one Ag atom on free-standing pristine graphene, at 4% biaxial tension (where it lands, in a periodic sheet of 72 atoms) was studied in r2SCAN+rVV10, where its work function of the face carrying the atom equals 4.43 eV.
one Co atom on suspended graphene containing a single C vacancy (adsorption site, 71-atom periodic sheet) was studied in r2SCAN+rVV10, where its work function of the face carrying the atom equals 4.07 eV.
A freestanding 0.74 nm thick membrane with (11-20) surface orientation, made of cobalt metal (Co) (space group #194) (number of atomic layers N = 6) was studied in PBEsol (remark: this method missed its lab check on elements' work functions), where its WF equals 4.45 eV.
cyclopentadienyl on NiSi(111) with mixed Ni–Si termination (1.54 nm² surface supercell) was studied in rev-vdW-DF2 (remark: the surface itself rearranges; lies above a mixture of thinner and denser layers in rev-vdW-DF2), where its work function at an adsorbate density of 3.2 nm⁻² equals 3.91 eV and its mean atoms-in-molecules (Bader) net charge per adsorbate at 3.2 per square nanometre equals -1.34 e.
an adlayer of atomic Si on Si-terminated tetragonal WSi2(112) (1.24 nm² cell) was studied in rev-vdW-DF2 (remark: the surface itself rearranges; lies above a mixture of thinner and denser layers in rev-vdW-DF2), where its work function at an adsorbate density of 9.6 nm⁻² equals 4.85 eV and its mean atoms-in-molecules (Bader) net charge per adsorbate at 9.6 per square nanometre equals 0.05 e.
Within PBEsol on rescaled r2SCAN geometries, a freestanding 1.77 nm thick membrane with (100) surface orientation, made of cobalt disilicide (CoSi2) (space group #225) (13 atomic planes thick, silicon outermost on each side) (remark: this method missed its lab check on elements' work functions) is found to have a WF of 4.79 eV.
Within r2SCAN+rVV10, Ag grown pseudomorphically on Ti(0001) (2-layer film) (remark: the slab's magnetism may be an artefact) is found to have a workfunction of 4.28 eV, a d_min(first layer–Ti_sub) of 2.87 Å, an absolute value of the Hirshfeld-projected spin moment per atom, top layer of 0.00 μ_B and a d-band center (εd) of the topmost layer relative to EF of -4.34 eV.
an adlayer of atomic C on Si/Ti-terminated Ti5Si3(0001) (1.44 nm² cell) was studied in rev-vdW-DF2 (remark: the surface itself rearranges; the program warned about an electronic state), where its work function at an adsorbate density of 4.2 nm⁻² equals 4.59 eV, its mean atoms-in-molecules (Bader) net charge per adsorbate at 4.2 per square nanometre equals -2.14 e, its work function at an adsorbate density of 8.3 nm⁻² equals 4.71 eV and its mean atoms-in-molecules (Bader) net charge per adsorbate at 8.3 per square nanometre equals -2.12 e.
Within rev-vdW-DF2, OH/δ-Ni2Si(100), Ni-terminated surface (lattice constants c > a > b) (1.05 nm² surface supercell) (remark: the surface itself rearranges) is found to have a work function at an adsorbate density of 13.4 nm⁻² of 4.59 eV and a mean atoms-in-molecules (Bader) net charge per adsorbate at 13.4 per square nanometre of -0.69 e.
Within rev-vdW-DF2, CH3/Pt(111) (1.29 nm² surface supercell) is found to have a work function at an adsorbate density of 0.8 nm⁻² of 5.71 eV, a mean atoms-in-molecules (Bader) net charge per adsorbate at 0.8 per square nanometre of 0.01 e, a work function at an adsorbate density of 3.1 nm⁻² of 5.20 eV, a mean atoms-in-molecules (Bader) net charge per adsorbate at 3.1 per square nanometre of -0.02 e, a work function at an adsorbate density of 4.7 nm⁻² of 4.99 eV and a mean atoms-in-molecules (Bader) net charge per adsorbate at 4.7 per square nanometre of -0.03 e.
atomic hydrogen adsorbed as a layer on Al/Ru-terminated RuAl(110) (1.01 nm² surface supercell) was studied in rev-vdW-DF2, where its work function at an adsorbate density of 15.8 nm⁻² equals 5.11 eV, its mean atoms-in-molecules (Bader) net charge per adsorbate at 15.8 per square nanometre equals -0.36 e, its work function at an adsorbate density of 17.8 nm⁻² equals 5.12 eV, its mean atoms-in-molecules (Bader) net charge per adsorbate at 17.8 per square nanometre equals -0.28 e, its work function at an adsorbate density of 21.7 nm⁻² equals 4.97 eV and its mean atoms-in-molecules (Bader) net charge per adsorbate at 21.7 per square nanometre equals -0.21 e.
A freestanding 0.64 nm thick membrane with (001) surface orientation, made of titanium trialuminide (Al3Ti) (space group #139) (D022 structure, 3 atomic layers, both faces Al-terminated) was studied in RPBE on rescaled r2SCAN geometries (remark: this method missed its lab check on elements' work functions), where its WF equals 4.20 eV.
Within r2SCAN+rVV10, ruthenium (10-10) surface, bare before adsorption, with 6.5 × 10¹⁴ O atoms/cm² adsorbed (surface unit cell of 0.92 nm²) (remark: r2SCAN+rVV10's magnetism here may be an artefact; this method missed its lab check on level shifts) is found to have a work function (WF) of 5.68 eV and a Δφ vs. the unmodified surface of 0.82 eV.
CH/W(110) (1.14 nm² surface supercell) was studied in rev-vdW-DF2, where its work function at an adsorbate density of 0.9 nm⁻² equals 4.91 eV, its mean atoms-in-molecules (Bader) net charge per adsorbate at 0.9 per square nanometre equals -1.02 e, its work function at an adsorbate density of 3.5 nm⁻² equals 4.59 eV, its mean atoms-in-molecules (Bader) net charge per adsorbate at 3.5 per square nanometre equals -1.04 e, its work function at an adsorbate density of 5.3 nm⁻² equals 4.40 eV and its mean atoms-in-molecules (Bader) net charge per adsorbate at 5.3 per square nanometre equals -1.00 e.
copper (110) surface, bare before adsorption, with 2.8 × 10¹⁴ O atoms/cm² adsorbed (surface unit cell of 0.72 nm²) was studied in rev-vdW-DF2//r2SCAN+rVV10 (remark: a rebuilt layer, which a real surface needn't reach; r2SCAN+rVV10 missed its lab check on level shifts), where its work function (WF) equals 4.75 eV and its Δφ vs. the unmodified surface equals 0.02 eV.
an adlayer of atomic Cl on Ni(111) (0.85 nm² cell) was studied in rev-vdW-DF2, where its work function at an adsorbate density of 5.9 nm⁻² equals 5.36 eV, its mean atoms-in-molecules (Bader) net charge per adsorbate at 5.9 per square nanometre equals -0.44 e, its work function at an adsorbate density of 7.1 nm⁻² equals 5.51 eV, its mean atoms-in-molecules (Bader) net charge per adsorbate at 7.1 per square nanometre equals -0.43 e, its work function at an adsorbate density of 8.3 nm⁻² equals 5.76 eV and its mean atoms-in-molecules (Bader) net charge per adsorbate at 8.3 per square nanometre equals -0.42 e.
Cl adlayer on CsCl-type RuSi (110) with a mixed Ru–Si termination (0.97 nm² surface supercell) was studied in rev-vdW-DF2, where its work function at an adsorbate density of 5.1 nm⁻² equals 5.46 eV, its mean atoms-in-molecules (Bader) net charge per adsorbate at 5.1 per square nanometre equals -0.54 e, its work function at an adsorbate density of 6.2 nm⁻² equals 5.64 eV, its mean atoms-in-molecules (Bader) net charge per adsorbate at 6.2 per square nanometre equals -0.55 e, its work function at an adsorbate density of 7.2 nm⁻² equals 5.92 eV and its mean atoms-in-molecules (Bader) net charge per adsorbate at 7.2 per square nanometre equals -0.56 e.
an adlayer of CH3 on Al/Sc-terminated Al3Sc(111) (1.16 nm² cell) was studied in rev-vdW-DF2 (remark: at best metastable in rev-vdW-DF2; a forced packing, past saturation), where its work function at an adsorbate density of 11.2 nm⁻² equals 3.60 eV and its mean atoms-in-molecules (Bader) net charge per adsorbate at 11.2 per square nanometre equals -0.73 e.
Within rev-vdW-DF2, CH3C adsorbed on Al/Ir-terminated IrAl(110) (1.02 nm² surface supercell) is found to have a work function at an adsorbate density of 9.8 nm⁻² of 3.60 eV and a mean atoms-in-molecules (Bader) net charge per adsorbate at 9.8 per square nanometre of -0.78 e.
Within rev-vdW-DF2, an overlayer of Cl atoms on hexagonal MoSi2(10-11) (Si termination) (1.07 nm² surface supercell) (remark: the surface itself rearranges; at best metastable in rev-vdW-DF2; may be far too high, as forms that rebuild the surface were set aside) is found to have a work function at an adsorbate density of 13.1 nm⁻² of 5.62 eV and a mean atoms-in-molecules (Bader) net charge per adsorbate at 13.1 per square nanometre of -0.68 e.
an adlayer of tmeda on Si-terminated NiSi2(111) (1.15 nm² cell, tmeda: tetramethylethylenediamine) was studied in rev-vdW-DF2, where its work function at an adsorbate density of 0.9 nm⁻² equals 2.88 eV, its mean atoms-in-molecules (Bader) net charge per adsorbate at 0.9 per square nanometre equals 0.01 e, its work function at an adsorbate density of 2.6 nm⁻² equals 2.15 eV and its mean atoms-in-molecules (Bader) net charge per adsorbate at 2.6 per square nanometre equals -0.06 e.
C adatom overlayer on Ir(211) (1.09 nm² surface supercell) was studied in rev-vdW-DF2 (remark: lies above a mixture of thinner and denser layers in rev-vdW-DF2), where its work function at an adsorbate density of 6.4 nm⁻² equals 5.86 eV and its mean atoms-in-molecules (Bader) net charge per adsorbate at 6.4 per square nanometre equals -0.49 e.
an atomic H adlayer on Si-terminated C49-TiSi2(021) (a < c < b) (1.36 nm² surface supercell) was studied in rev-vdW-DF2, where its work function at an adsorbate density of 11.1 nm⁻² equals 4.53 eV, its mean atoms-in-molecules (Bader) net charge per adsorbate at 11.1 per square nanometre equals -0.62 e, its work function at an adsorbate density of 13.3 nm⁻² equals 4.53 eV, its mean atoms-in-molecules (Bader) net charge per adsorbate at 13.3 per square nanometre equals -0.61 e, its work function at an adsorbate density of 14.7 nm⁻² equals 4.50 eV and its mean atoms-in-molecules (Bader) net charge per adsorbate at 14.7 per square nanometre equals -0.61 e.
A free-standing [110] NW (diameter 0.8 nm) of copper dialuminide (CuAl2) (space group #140) (wire stoichiometry Al20Cu10, 30 atoms in the 1D unit cell) was studied in RPBE on rescaled r2SCAN geometries (remark: this method missed its lab check on elements' work functions), where its WF equals 4.11 eV.